DFT results

Calculations on an Ag substitutional on Ni in triclinic As1 Bi1 Ni1 O5 (No. 2) (substitution level 1/4) with r²SCAN+rVV10 yield a net spin moment of the cell of 7 μB and a largest spin moment on one atom of 1.702 μB. Calculations on a Br substitutional on O (site 3 of 3) in monoclinic Cs1 Nb1 O8 P2 (No. 12) (substitution level 1/24) with optB88-vdW yield a net spin moment of the cell of 1 μB and a largest spin moment on one atom of 0.668 μB. Calculations on a Re substitutional on Nb in monoclinic wolframite ScNbO₄ (25% Re doping) with DFT-PBEsol yield a net spin moment of the cell of 2 μB and a largest spin moment on one atom of 0.939 μB. Calculations on a neutral vacant F site (site 2 of 8) in monoclinic Ca1 F8 Zn3 (No. 8) (36-atom supercell) with DFT (LDA) (remark: doubtful) yield a net spin moment of the cell of 0.000 μB and a largest spin moment on one atom of 0.000 μB. With r²SCAN+D3(BJ)-ATM, we obtain for a neutral interstitial O atom in monoclinic Cs3 F6 Ir1 (No. 12) (30-atom supercell) a net spin moment of the cell of 2 μB. With DFT (r2SCAN), we obtain for S substituting for F (site 3 of 3) in UOF4 (R3m) (1 in 24) a net spin moment of the cell of 1 μB and a largest spin moment on one atom of 0.714 μB. Calculations on a neutral Sr vacancy in Sr2UCu2S5 (C2/m) (30-atom cell) with DFT (r2SCAN) yield a net spin moment of the cell of 4.011 μB and a largest spin moment on one atom of 1.647 μB. Calculations on F substituting for O (next to 1 B and 1 P) in BaBPO5 (P3121) (1 in 15) with BLYP yield a net spin moment of the cell of 1 μB and a largest spin moment on one atom of 0.599 μB. With SOGGA11, we obtain for a neutral vacant Ni site (site 1 of 5) in tetragonal As1 Mn1 Ni14 (No. 123) (32-atom supercell) (remark: doubtful) a net spin moment of the cell of 17.67 μB. Calculations on Hg substituting for Cu in BaCu2O2 (I41/amd) (1 in 12) with DFT-PBEsol yield a net spin moment of the cell of 0.994 μB and a largest spin moment on one atom of 0.168 μB. With EV93, we obtain for a neutral He interstitial in Cs2LiMnH6 (P-3) (30-atom cell) a net spin moment of the cell of 6 μB and a largest spin moment on one atom of 2.049 μB. With DD-RSH-CAM, we obtain for a Lu substitutional on Sr in cubic Ca3 O4 Sr1 (No. 221) (substitution level 1/4) (remark: doubtful) a net spin moment of the cell of 0.000 μB and a largest spin moment on one atom of 0.000 μB. Calculations on a B substitutional on Si in tetragonal Ag1 Al1 O4 Si1 (No. 82) (substitution level 1/5) with DFT-PBEsol yield a net spin moment of the cell of 1 μB and a largest spin moment on one atom of 0.134 μB. Calculations on a neutral vacant As site (site 5 of 8) in rhombohedral Al2 As8 Ga5 In1 (No. 160) (48-atom supercell) with DFT-PBEsol (remark: doubtful: the moment doesn't fit the electron count, so bands are partly filled on this k-mesh) yield a net spin moment of the cell of 0.630 μB and a largest spin moment on one atom of 0.064 μB. With r²SCAN+rVV10, we obtain for a neutral N vacancy (site 5 of 7) in ScGa3Al3N7 (Cm) (42-atom cell) a net spin moment of the cell of 1 μB and a largest spin moment on one atom of 0.103 μB. With DFT-PBEsol, we obtain for an As substitutional on O (site 2 of 2) in tetragonal Mg1 O6 Ta2 (No. 136) (substitution level 1/24) a net spin moment of the cell of 1 μB and a largest spin moment on one atom of 0.385 μB. Calculations on Cl substituting for S (site 1 of 3) in Li3PS4 (Pmn21) (1 in 16) with mTASK yield a net spin moment of the cell of 0.999 μB and a largest spin moment on one atom of 0.326 μB. Calculations on a Bi substitutional on S (next to 4 Cd) in trigonal Cd1 Hg1 S2 (No. 156) (substitution level 1/16) with TM (remark: doubtful: the moment doesn't fit the electron count, so bands are partly filled on this k-mesh) yield a net spin moment of the cell of 0.679 μB and a largest spin moment on one atom of 0.214 μB. Calculations on a La substitutional on Ba (12-fold site) in trigonal Ba3 Cu2 Mg2 Sb4 (No. 164) (substitution level 1/12) with r²SCAN+D3(BJ)-ATM (remark: doubtful) yield a net spin moment of the cell of 0.000 μB and a largest spin moment on one atom of 0.000 μB. With DFT-PBEsol, we obtain for a Se substitutional on F in orthorhombic F1 H2 K3 (No. 71) (substitution level 1/5) a net spin moment of the cell of 1 μB and a largest spin moment on one atom of 0.476 μB. Calculations on a neutral S vacancy (site 6 of 8) in WMo2VS8 (P3m1) (36-atom cell) with HSE06+D3(BJ) yield a net spin moment of the cell of 3.096 μB and a largest spin moment on one atom of 1.167 μB. Calculations on a neutral O interstitial in Mo2STe3 (P3m1) (36-atom cell) with rVV10 (remark: doubtful) yield a net spin moment of the cell of 0.249 μB and a largest spin moment on one atom of 0.038 μB. With DFT (r2SCAN), we obtain for a Ru substitutional on Co in hexagonal Co1 Nb2 Ni3 (No. 194) (substitution level 1/6) (remark: doubtful) a net spin moment of the cell of 15.21 μB. With DD-PBE0, we obtain for a Ga substitutional on Ge in tetragonal Cl4 Cs2 F2 Ge1 (No. 139) (substitution level 1/4) (remark: doubtful) a net spin moment of the cell of 1 μB. Calculations on a neutral vacant As site (next to 2 Al, 1 Ga and 1 In) in orthorhombic Al3 As8 Ga2 In3 (No. 16) (32-atom supercell) with TASK (remark: doubtful) yield a net spin moment of the cell of 0.333 μB and a largest spin moment on one atom of 0.052 μB. With DFT-PBEsol, we obtain for an Ag substitutional on Ta in tetragonal Ni1 O6 Ta2 (No. 136) (25% Ag doping) (remark: doubtful: the moment doesn't fit the electron count, so bands are partly filled on this k-mesh) a net spin moment of the cell of 1.196 μB and a largest spin moment on one atom of 0.656 μB. Calculations on Nb substituting for Ti (next to 8 Rh and 4 Ti) in Ti3Rh2Au (P4/mmm) (1 in 12) with DFT-PBEsol (remark: doubtful) yield a net spin moment of the cell of 0.000 μB. Calculations on a Bi substitutional on Pb (site 2 of 2) in orthorhombic Pb3 Se4 Sn1 (No. 65) (16.7% Bi doping) with HSE12 (remark: doubtful) yield a net spin moment of the cell of 0.000 μB and a largest spin moment on one atom of 0.000 μB. Calculations on a Hg substitutional on In (site 3 of 6) in a sheet of Ga2 In6 Se7 Te1 (substitution level 1/12) with r²SCAN+D3(BJ) yield a net spin moment of the cell of 1 μB and a largest spin moment on one atom of 0.091 μB. With DFT-PBEsol, we obtain for a neutral vacant Bi site in monoclinic Bi1 La1 O3 (No. 14) (40-atom supercell) a net spin moment of the cell of 1 μB and a largest spin moment on one atom of 0.189 μB. Calculations on a W substitutional on La in delafossite LaCuO₂ (No. 166) (substitution level 1/8) with r²SCAN+D3(BJ) yield a net spin moment of the cell of 3 μB and a largest spin moment on one atom of 1.751 μB. With LDA+U, we obtain for Zn substituting for Cu in Cu2PtC6N8H6 (P-3m1) (1 in 6) a net spin moment of the cell of 0.950 μB and a largest spin moment on one atom of 0.112 μB.